Calculations on an isolated Pt adatom at the B-type step (triangular microfacet) on Zr(0001) with transition-state theory on r2SCAN+rVV10 with PBEsol's prefactor (remark: this method missed its lab check on barriers; the slab's magnetism may be an artefact) yield a k$_{hop}$,down per path (T = 25 °C) of 1.4e-13 s⁻¹, a k$_{hop}$,down per path (T = 100 °C) of 1.6e-08 s⁻¹, a k$_{hop}$,down per path (T = 250 °C) of 0.0093 s⁻¹ and a k$_{hop}$,down per path (T = 400 °C) of 15 s⁻¹.

With RPBE//r2SCAN+rVV10, we obtain for the etch step (*AsH)(*Cl)GaCl2 → the surface without it + GaCl3(g) (GaCl3 leaving; once the site has reacted with 3 HCl) on bare In0.5Ga0.5As(110) (1.46 nm² cell) (remark: not checked against measurements; the alloy is an ordered stand-in) a reaction energy E$_{rxn}$ with the separated products as the final state of 0.51 eV.

Calculations on a Ga vacancy near the SiO$_2$/Al$_{0.25}$Ga$_{0.75}$N interface, polar faces (3.2 Å into the Al0.25Ga0.75N from interface 1, the metal face, (0001), of Al0.25Ga0.75N against SiO2, at a site bonded to 4 N) with HSE06 (remark: one site in one model) yield a M$_{tot}$ (spin) for charge state -2 of 1 Bohr magnetons, a shortest distance between N atoms on opposite sides of the vacancy, charge state -2 of 3.48 Å and a largest atomic Hirshfeld spin population, on N, charge state -2 of 0.79 Bohr magnetons.

With PBEsol, we obtain for polar orthorhombic (Pca21) HfO2 with Gd on 6.25% of the cation sites and compensating vacancies on 1.56% of the O sites (clamped to the polar phase's (111) plane at +2% biaxial strain, in its own lowest orientation, one quasi-random Hf30Gd2O63 cell) (remark: not checked against measurements) a shortest pseudocubic lattice parameter of 5.080 Å, a b$_{pc}$ (a$_{pc}$ ≤ b$_{pc}$ ≤ c$_{pc}$) of 5.107 Å and a maximum pseudocubic lattice parameter of 5.288 Å.

With transition-state theory on RPBE with r2SCAN+rVV10's prefactor, we obtain for an isolated Rh adatom at the B-type step (triangular microfacet) on Au(111) (remark: the same calculation in r2SCAN+rVV10 missed its lab check on barriers; the adatom is metastable, as it's lower once it enters or rearranges the surface; functionals disagree on its spin; only a scale, as the barrier is under 3 kT) a per-path rate constant for adatom hopping on the terrace at 400 °C of 1.3e+11 s⁻¹.

With HSE06, we obtain for the Al$_{Mg}$ defect in MgZnSe$_2$ in P-4m2 (an ordered alloy, with the pure elements as reservoirs) (remark: not checked against measurements) a formation energy ΔE$_f$ with the Fermi level at the center of the bandgap of 0.50 eV, a ground-state defect charge for E$_F$ − E$_V$ = E$_g$/2 of 1 e and a ΔE$_f$(q = +1) with the Fermi energy at the VBM of -0.97 eV.

Calculations on 1.4×10²¹ cm⁻³ Te-doped GaAlAs$_2$ (P-4m2 host, As-site dopant fraction 6.25%) (ordered alloy, periodic array of neutral dopants, at the undoped r2SCAN lattice, no spin-orbit coupling) with r2SCAN (remark: the same calculation in HSE06 missed its lab check) yield a theoretical change in E$_g$ with doping (host-like valence edge to host-like conduction edge) of 0.030 eV.

With r2SCAN, we obtain for an O atom (bonded to 1 In, 1 Ga and 2 Zn; to 1 In, 1 Ga and 1 Zn without the defect; 3.56 Å from the defect) at interstitial H (charge -1; as H on metal; nearest metals Ga at 1.6 Å, In at 2.6 Å, Ga at 2.7 Å, Zn at 2.7 Å and Ga at 2.8 Å) in amorphous multicomponent oxide with In, Ga and Zn cations in a mole ratio of 2:1:1 (remark: not checked against measurements; a learned potential made the glass; usually not the lowest form at this charge; without the cell's charged background, about 0.2 eV higher per unit of positive charge; with the core hole its sign may differ) an initial-state O 1s core-level binding energy shift relative to the O average in the defect-free film of -0.41 eV and an initial-state O 1s core-level binding energy shift relative to the same atom in the defect-free structure of 0.04 eV.